Computed values

| Compound | Space group | Theory | Remark | Result |
|---|---|---|---|---|
| U2SbN2 | I4/mmm, tetragonal | r2SCAN | - | average Bader volume of U 18.7 Å3; average Bader volume of Sb 33.4 Å3; average Bader volume of N 11.7 Å3 |
| FrCo(SO4)2 | P-1, triclinic | r2SCAN+U | - | distance to the convex hull 5 meV per atom; D_calc 4.21 g/cc; formation energy per atom including spin-orbit coupling -1.629 eV per atom |
| MnIrO4 | I4_1md, tetragonal | r2SCAN+U | - | saturation magnetization 0.39 T; spin polarisation at the Fermi level 47 % |
| PdAg2Au3 | P2_1/m, monoclinic | r2SCAN | - | imaginary part of the dielectric constant due to interband transitions at 0.5 eV 64; imaginary part of the dielectric constant due to interband transitions at 0.75 eV 31; imaginary part of the dielectric constant due to interband transitions at 1 eV 18; imaginary part of the dielectric constant due to interband transitions at 1.25 eV 11; imaginary part of the dielectric constant due to interband transitions at 1.5 eV 10; imaginary part of the dielectric constant due to interband transitions at 2 eV 10 |
| RbKAuP | P21/m | r2SCAN+rVV10 | - | CBM effective mass 0.32 m_0 |
| K5PaTe5 | C2/m, monoclinic | r2SCAN+rVV10 | - | average K Bader charge 0.79 e; average Pa Bader charge 1.98 e; average Te Bader charge -1.18 e |
| Ru(HF2)F4 | P-1 | r2SCAN+rVV10 | - | cell volume per atom 11.6 Å³ per atom |
| Eu3WO6(BO3) | P6_3, hexagonal | r2SCAN | - | modulus of rigidity 53.6 GPa; Young's modulus E 134 GPa; Poisson ratio 0.25; D_calc 7.68 g/cc; bulk modulus 86.9 GPa; universal anisotropy 0.38 |
| Ba2SrYO4 | P2/m, monoclinic | r2SCAN | - | nearest-neighbour Y–O distance 2.33 Å; nearest-neighbour Sr–O distance 2.54 Å; nearest-neighbour Ba–O distance 2.71 Å |
| LiB15 | Imma, orthorhombic | r2SCAN | - | C_abs/V of a small sphere in water (400–700 nm) 3.6 μm²/μm³; C_abs/V of a small sphere in water (700–1350 nm) 0.43 μm²/μm³ |
| ScRh2Al | Fm-3m, cubic | r2SCAN | metallic, and in good metals electrons carry most of the heat | Wiedemann–Franz estimate of κe at T = 300 K 99 W m-1 K-1; B/G 1.88; longitudinal speed of sound 6.28 km s⁻¹; shear sound velocity 3.50 km s⁻¹; average sound velocity 3.90 km s⁻¹; θD 473 K; κ_min 1.2 W m-1 K-1 |
| Eu2YTaO7 | Cmcm | r2SCAN | - | on-site magnetic moment m_Eu 5.93 μB |